Computed values

formula  space group  case  method  result
Ir₃Nb  P6₃/mmc  -  PBEsol  DOS within ~0.2 eV of EF 0.372 states/eV per atom; Voigt–Reuss–Hill shear modulus 206.6 GPa; isotropic Young's modulus in the Voigt–Reuss–Hill (VRH) scheme 516.9 GPa; C11 636.4 GPa; C12 205.8 GPa; C13 183.2 GPa
UCo2Ni2In  Imm2  -  HSE06  DOS within ~0.2 eV of EF 0.402 states/eV per atom
PbAu  P2₁/m  -  r2SCAN  DOS within ~0.2 eV of EF 0.398 states/eV per atom; ⟨vF⟩ 10.12 10⁵ m/s
TiS  P-6m2  +2.4% biaxial strain in the (11-20) plane, other dimensions held  r2SCAN  DOS within ~0.2 eV of EF 0.165 states/eV per atom; ⟨vF⟩ 2.333 10⁵ m/s; E_strain 18.37 meV per atom; mean in-plane stress σ∥ (positive = tensile) 8.227 GPa
Ge₄SiC  P3m1  -2% biaxial strain in the (0001) plane  HSE06  DOS within ~0.2 eV of EF 0.109 states/eV per atom
WPd₃Se₅  R3  -  HSE06  DOS within ~0.2 eV of EF 0.320 states/eV per atom
NbGeO₄  Cmmm  +1% biaxial strain in the (001) plane  r2SCAN  DOS within ~0.2 eV of EF 0.239 states/eV per atom; E_strain 2.624 meV per atom; mean in-plane stress σ∥ (positive = tensile) 4.518 GPa
ZnSiN₂  R-3m  -  rSCAN  DOS within ~0.2 eV of EF 0.167 states/eV per atom; ⟨vF⟩ 2.348 10⁵ m/s
MoWNbTe₆  P3m1  -  HSE06  DOS within ~0.2 eV of EF 0.280 states/eV per atom
Al₂Ti₆C  Fm-3m  -  PBEsol  DOS within ~0.2 eV of EF 1.258 states/eV per atom; electron spin polarization in an energy window around EF -29.43 %; largest on-site spin moment 0.211 Bohr magnetons
RuLiO₃  R-3m  -  PBEsol  DOS within ~0.2 eV of EF 0.504 states/eV per atom
Zr₂Ta₃CN₄  P3m1  -  HSE06  DOS within ~0.2 eV of EF 0.403 states/eV per atom